| crystal | space group | system | theory | remark | surface energy [J/m²] |
|---|---|---|---|---|---|
| In2Ga2STe5 | Cm | (010) surface plane, 4.2-Å-thick slab | r2SCAN | - | 0.20 |
| Hf2NiC | Cmcm | (110) surface plane, 13.1-Å-thick slab | MACE-MPA-0 (machine-learned potential) | - | 2.27 |
| MgPd6Zn5 | Cmmm | (010) surface, 12.3 Å film | HSE06 | doubtful: it includes the strain energy of another functional's geometry | 1.37 |
| V3Ag2 | I4/mmm | (110) surface, 8.5 Å film | HSE06 | doubtful: it includes the strain energy of another functional's geometry | 1.70 |
| RuRhZnSn | F-43m | (110) surface plane, 8.7-Å-thick slab | HSE06 | doubtful: it includes the strain energy of another functional's geometry | 1.80 |
| PtNi3 | R-3m | (10-10) surface plane, 6.0-Å-thick slab | LDA | doubtful: it includes the strain energy of another functional's geometry | 2.71 |
| chalcopyrite silver indium diselenide | I-42d | (110) surface plane, 4.3-Å-thick slab | r2SCAN | - | 0.31 |
| V2TaNbO8 | Immm | (001) surface, 10.0 Å film | PBEsol | - | 0.59 |
| In4N3As | P3m1 | (11-20) surface plane, 5.5-Å-thick slab | N12 | doubtful: it includes the strain energy of another functional's geometry | 0.73 |
| MgY2Sc | P4mm | (110) surface plane, 12.4-Å-thick slab | HSE06 | doubtful: it includes the strain energy of another functional's geometry | 1.00 |
| BeGeN2 | Pna2_1 | (100) surface plane, 12.9-Å-thick slab | HISS | doubtful: it includes the strain energy of another functional's geometry | 2.33 |
| Cu2Ge | P4/nmm | (001) surface plane, 11.9-Å-thick slab | WC | doubtful: it includes the strain energy of another functional's geometry | 1.08 |
| MgAgP | F-43m | (110) surface plane, 4.3-Å-thick slab | r2SCAN | - | 0.72 |
| Zr3CoAl3Sn2 | P-62m | (10-10) surface plane, 12.1-Å-thick slab | r2SCAN | - | 1.13 |
| Ag5Sn | Cmmm | (010) surface plane, 18.1-Å-thick slab | r2SCAN+D3(BJ) | doubtful: it includes the strain energy of another functional's geometry | 1.45 |
| SrIr2Ge2 | I4/mmm | (100) surface plane, 4.2-Å-thick slab | HISS | doubtful: it includes the strain energy of another functional's geometry | 1.59 |
| YSc2Pd4In | R-3m | (10-10) surface plane, 5.4-Å-thick slab | HSE06 | doubtful: it includes the strain energy of another functional's geometry | 1.25 |
| Heusler ZrNi2In | Fm-3m | (110) surface plane, 4.4-Å-thick slab | PBEsol | - | 1.69 |
| Nb6MoCr | I4/mmm | (100) surface plane, 4.5-Å-thick slab | PBEsol | - | 2.52 |
| SrMgPd4Sn2 | R-3m | (11-20) surface plane, 11.3-Å-thick slab | MACE-MPA-0 (machine-learned potential) | - | 0.80 |
| GeSiC | I-4m2 | (100) surface plane, 5.0-Å-thick slab | r2SCAN+D3(BJ) | - | 1.80 |
| Sc6IrAg5 | Cmmm | (010) surface plane, 14.3-Å-thick slab | PBEsol | - | 1.26 |
| VAu3 | P4/nmm | (001) surface, 13.3 Å film | r2SCAN+SOC | doubtful: it includes the strain energy of another functional's geometry | 1.23 |
| BaAgGaGe2 | I-4m2 | (100) surface, 6.9 Å film | TM | doubtful: it includes the strain energy of another functional's geometry | 0.85 |